Computed values

r2SCAN run on Sc2MgRh [P4/mmm] finished: nearest neighbours (Sc–Rh) = 2.79 Å, nearest neighbours (Sc–Mg) = 3.18 Å
r2SCAN+U run on Ag₂VO(P₂O₇) [No. 14] finished: nearest neighbours (P–O) = 1.52 Å, nearest neighbours (V–O) = 1.64 Å, nearest neighbours (Ag–O) = 2.28 Å
r2SCAN run on Pt₅GeSb [No. 123] finished: nearest neighbours (Pt–Ge) = 2.52 Å, nearest neighbours (Pt–Sb) = 2.83 Å
r2SCAN run on FeCoPt [No. 44] finished: nearest neighbours (Fe–Co) = 2.44 Å, nearest neighbours (Fe–Pt) = 2.62 Å
r2SCAN run on LaYSc₂Se₄ [No. 10] finished: nearest neighbours (Sc–Se) = 2.72 Å, nearest neighbours (Y–Se) = 2.91 Å, nearest neighbours (La–Se) = 2.98 Å
r2SCAN run on Y2FePt4Ge3 [P-4m2] finished: nearest neighbours (Pt–Ge) = 2.40 Å, nearest neighbours (Fe–Pt) = 2.49 Å, nearest neighbours (Y–Pt) = 3.19 Å
r2SCAN run on Mg₃Si₉B₃₆C [No. 160] finished: nearest neighbours (B–C) = 1.62 Å, nearest neighbours (B–B) = 1.71 Å, nearest neighbours (Si–C) = 1.82 Å, nearest neighbours (Si–B) = 1.94 Å, nearest neighbours (Si–Si) = 2.35 Å, nearest neighbours (Mg–B) = 2.67 Å
r2SCAN+U run on VSi₂O₆ [No. 61] finished: nearest neighbours (Si–O) = 1.60 Å, nearest neighbours (V–O) = 1.79 Å
r2SCAN+rVV10 run on (CH₃NH₃)₂KRuBr₆ [No. 164] finished: nearest neighbours (N–H) = 1.03 Å, nearest neighbours (C–H) = 1.09 Å, nearest neighbours (Ru–Br) = 2.53 Å, nearest neighbours (K–Br) = 3.16 Å
r2SCAN run on Ti3Co2Au3 [P-62m] finished: nearest neighbours (Ti–Co) = 2.53 Å, nearest neighbours (Co–Au) = 2.66 Å
r2SCAN run on Ac₂H₄Se [No. 166] finished: nearest neighbours (Ac–H) = 2.46 Å, nearest neighbours (H–Se) = 3.21 Å
r2SCAN+U run on CaVMoO₆ [No. 9] finished: nearest neighbours (V–O) = 1.72 Å, nearest neighbours (Mo–O) = 1.81 Å, nearest neighbours (Ca–O) = 2.34 Å
r2SCAN+rVV10 run on BaNiCu [No. 11] finished: nearest neighbours (Ni–Cu) = 2.35 Å, nearest neighbours (Ba–Ni) = 2.92 Å
r2SCAN run on Mg8Au2In3 [Cmmm] finished: nearest neighbours (Mg–Au) = 2.70 Å, nearest neighbours (Mg–In) = 3.02 Å
r2SCAN run on TmAl [No. 57] finished: nearest neighbours (Al–Al) = 2.70 Å, nearest neighbours (Tm–Al) = 3.00 Å
r2SCAN+rVV10 run on Y₂PTe [No. 194] finished: nearest neighbours (Y–P) = 2.80 Å, nearest neighbours (Y–Te) = 3.13 Å
r2SCAN+rVV10 run on RbAg₂NbSe₄ [No. 40] finished: nearest neighbours (Nb–Se) = 2.41 Å, nearest neighbours (Ag–Se) = 2.60 Å, nearest neighbours (Rb–Se) = 3.53 Å
r2SCAN run on Nb₂AuC [No. 160] finished: nearest neighbours (Nb–C) = 2.17 Å, nearest neighbours (Nb–Au) = 2.90 Å
r2SCAN run on TiRuAs [Ima2] finished: nearest neighbours (Ru–As) = 2.48 Å, nearest neighbours (Ti–As) = 2.52 Å
r2SCAN+rVV10 run on C5H5NO3SZn [P21/c] finished: nearest neighbours (H–C) = 1.08 Å, nearest neighbours (N–C) = 1.34 Å, nearest neighbours (O–S) = 1.53 Å, nearest neighbours (Zn–O) = 1.93 Å
r2SCAN+rVV10 run on ordered Cs₀.₅Rb₀.₅FeSe₂ [No. 5] finished: nearest neighbours (Fe–Se) = 2.36 Å, nearest neighbours (Rb–Se) = 3.57 Å, nearest neighbours (Cs–Se) = 3.60 Å
r2SCAN+rVV10 run on AgPF₆ (silver hexafluorophosphate) [No. 166] finished: nearest neighbours (P–F) = 1.62 Å, nearest neighbours (Ag–F) = 2.68 Å
r2SCAN run on Y₃Ni₁₉B₁₀ [No. 12] finished: nearest neighbours (B–B) = 1.80 Å, nearest neighbours (Ni–B) = 2.02 Å, nearest neighbours (Y–Ni) = 2.76 Å, nearest neighbours (Y–B) = 2.77 Å
r2SCAN run on YAgAu₃ [No. 11] finished: nearest neighbours (Ag–Au) = 2.85 Å, nearest neighbours (Y–Au) = 2.95 Å
r2SCAN+U run on CaFe₂O₂(AsO₄)₂ [No. 12] finished: nearest neighbours (As–O) = 1.64 Å, nearest neighbours (Fe–O) = 1.81 Å, nearest neighbours (Ca–O) = 2.39 Å
r2SCAN run on Zr₃Nb₂Ir₃ [No. 193] finished: nearest neighbours (Nb–Nb) = 2.64 Å, nearest neighbours (Nb–Ir) = 2.78 Å, nearest neighbours (Zr–Ir) = 2.80 Å
r2SCAN+U run on Fe₂V(PO₄)₃ [No. 15] finished: nearest neighbours (P–O) = 1.51 Å, nearest neighbours (Fe–O) = 1.90 Å, nearest neighbours (V–O) = 2.04 Å
r2SCAN+rVV10 run on FrAgAu₂S₂ [No. 12] finished: nearest neighbours (Au–S) = 2.33 Å, nearest neighbours (Ag–S) = 2.40 Å, nearest neighbours (Fr–S) = 3.62 Å
r2SCAN run on Hf₃Al [No. 194] finished: nearest neighbours (Hf–Hf) = 3.00 Å, nearest neighbours (Hf–Al) = 3.03 Å
r2SCAN run on LiMnO4 [Cmcm] finished: nearest neighbours (Mn–O) = 1.58 Å, nearest neighbours (Li–O) = 2.08 Å
r2SCAN run on RbRuF₆ (rubidium hexafluororuthenate(V)) [No. 166] finished: nearest neighbours (Ru–F) = 1.87 Å, nearest neighbours (Rb–F) = 2.95 Å
r2SCAN run on Ti8BiSb2 [C2/m] finished: nearest neighbours (Ti–Ti) = 2.77 Å, nearest neighbours (Ti–Sb) = 2.82 Å, nearest neighbours (Ti–Bi) = 2.92 Å